Calculated properties

With r²SCAN, we obtain for tetragonal TaNb2O6 (P-421m) (remark: the magnetic order is undecided) a site magnetic moment (max.) of 0.20 Bohr magnetons, a magnetization of 0.00 T, an abs((N_↑ − N_↓)/(N_↑ + N_↓)) at E_F of 0.00 % and an energy gain of the FM state over the most stable alternative spin configuration of -1 meV per magnetic atom.

Calculations on tetragonal BiAlO3 (I4/m) with HSE yield a calculated VBM–CBM gap of 3.11 eV.